First-principles data

A pair made of Li on the Al site and a vacancy on the N sublattice (Li_Al–V_N) in w-AlN (charge -2, spin 1/2, about Cs symmetry, nucleus: N with 3 Al at 1.83 Å and 1 Li at 2.02 Å, 4.87 Å from the atom with the most spin) was studied in HSE06 hybrid DFT, where its ¹⁴N Fermi contact hyperfine constant equals 3.46 MHz, its dipolar hyperfine coupling T of ¹⁴N (A∥ = A_iso + 2T) equals 0.30 MHz, its e²Qq/h (¹⁴N) equals -0.49 MHz, its electric field gradient asymmetry parameter equals 0.33, its integrated spin magnetization in the atom's Voronoi volume equals 0.006 electrons and its s contribution to the site's PAW-sphere spin magnetisation equals 0.001 electrons.

Within DD-PBE0 on HSE06 geometries, a pair made of Fe on the Ga site and Mg on the Ga site (Fe_Ga–Mg_Ga) in hexagonal GaN (charge -1, spin 5/2, about Cs symmetry, nucleus: N with 2 Ga at 1.91 Å, 1 Fe at 1.92 Å and 1 Mg at 2.04 Å, 1.92 Å from the atom with the most spin) is found to have a ¹⁴N Fermi contact hyperfine constant of 5.03 MHz, a dipolar hyperfine coupling T of ¹⁴N (A∥ = A_iso + 2T) of 0.83 MHz, an e²Qq/h (¹⁴N) of -1.42 MHz and an integrated spin magnetization in the atom's Voronoi volume of 0.223 electrons.